Computed values

| Crystal | Symmetry | Method | Mean spin polarisation of the phonon-limited current [%] | Maximum current spin polarization in any direction (electron–phonon scattering only) [%] | Magnitude of the mean spin polarization P of the phonon-limited conductivity [%] | e-ph-limited resistivity at room temperature, minimised over current direction [μΩ·cm] |
|---|---|---|---|---|---|---|
| Fe2Pt5 | C2/c, no. 15 | DFT (PBEsol) | 84 | 87 | 84 | 18.20 |
| YFe10Si2 | Immm, no. 71 | DFT (PBEsol) | 48 | 57 | 48 | 49.00 |
| MnAuSn | F-43m, no. 216 | DFT (PBEsol) | 94 | 94 | 94 | 10.65 |
| MnCoAl2 | P4/mmm | DFT (PBEsol) | 42 | 47 | 42 | 9.05 |
| Mn3Co20B6 | Fm-3m, no. 225 | DFT (PBEsol) | 43 | 43 | 43 | 138.62 |
| Pr2Co14Al3 | R-3m, no. 166 | DFT (PBEsol) | 79 | 80 | 79 | 42.13 |
| Fe5Co4 | I4/mmm, no. 139 | DFT (PBEsol) | 92 | 94 | 92 | 2.60 |
| Fe5IrSi2 | P-4m2, no. 115 | DFT (PBEsol) | 86 | 87 | 86 | 14.77 |
| GdCo3ZnB | P6/mmm, no. 191 | DFT (PBEsol) | -69 | 75 | 69 | 8.81 |
| Ni14GaSn | P4/mmm, no. 123 | DFT (PBEsol) | 80 | 84 | 80 | 6.95 |
| FeCo5Ga2 | I4/mmm, no. 139 | DFT (PBEsol) | 91 | 95 | 91 | 8.31 |
| inverse Heusler Fe2CoGe | - | DFT (PBEsol) | 71 | 71 | 71 | 12.67 |
| Fe9Co7 | Pm-3m, no. 221 | DFT (PBEsol) | 93 | 93 | 93 | 2.39 |
| Fe5Ir | Cmmm | DFT (PBEsol) | 20 | 25 | 20 | 10.56 |
| Co4Pt5 | I4/mmm, no. 139 | DFT (PBEsol) | 81 | 81 | 81 | 6.47 |